OH adsorbed on Mo(110) precovered with 15.2 O per nm² (1.12 nm² cell) was studied in r²SCAN+rVV10//rev-vdW-DF2 (remark: the same calculation in rev-vdW-DF2 missed its lab check on clean surfaces; the surface itself rearranges), where its E_form using H2O gas and H2 gas as references equals -0.19 eV and its weakening of adsorption relative to the clean surface (positive if weaker) equals 1.37 eV.